First-principles data

With GGA-PBE, we obtain for B3AsSb2 in P3m1 a hole mass (harmonic mean over directions) of 0.284 m_e. Calculations on Ta$_{2}$O$_{5}$ in Pbam, orthorhombic (+2.4% (010) biaxial strain) with r²SCAN (remark: doubtful) yield a hole mass (harmonic mean over directions) of 5.284 m_e. Calculations on TiWO$_{5}$ in Pmc2$_{1}$, orthorhombic (-2% (001) biaxial strain) with GGA-PBE (remark: doubtful) yield a hole mass (harmonic mean over directions) of 3.702 m_e. Calculations on demicheleite-(Cl) (BiSCl) (+1% biaxial strain parallel to (001), zero out-of-plane strain) with LDA yield a hole mass (harmonic mean over directions) of 0.686 m_e. With GGA-PBEsol, we obtain for CsPbBrCl$_{2}$ in P4/mmm, tetragonal (-3% biaxial strain parallel to (100), zero out-of-plane strain) a hole mass (harmonic mean over directions) of 0.118 m_e, an energy relative to the unstrained cell of 15.89 meV/atom and a mean in-plane stress, positive in tension of -2.335 GPa. Calculations on InB$_{7}$N$_{8}$ in Cmm2, orthorhombic (at p = 4 GPa) with optB86b-vdW (remark: doubtful) yield a hole mass (harmonic mean over directions) of 0.714 m_e. Calculations on ordered In$_{0.6}$Ga$_{0.4}$P in I$\bar{4}$m2, tetragonal (uniaxial strain ∥ [100]: +1.2%) with LDA yield a hole mass (harmonic mean over directions) of 0.165 m_e, an energy relative to the unstrained cell of 1.074 meV/atom and a uniaxial stress, positive in tension of 1.242 GPa. Calculations on In$_{2}$AlN$_{3}$ in Cmc2$_{1}$, orthorhombic (+2.25% (100) biaxial strain) with GGA-PBEsol yield a hole mass (harmonic mean over directions) of 0.191 m_e, an energy relative to the unstrained cell of 12.03 meV/atom and a mean in-plane stress, positive in tension of 6.467 GPa.